Calculated properties

1. hexagonal S1 Sb3 Zr5 (space group P63/mcm, no. 193), (0001) slab, half a layer of Zr2S termination above Zr3Sb3: r2SCAN directionally averaged tensile surface stress 1.2 N/m
2. witherite (BaCO3), (100) slab, CO3 termination above 2 Ba, from the bulk band edges: HSE06 VBM depth below vacuum 6.84 eV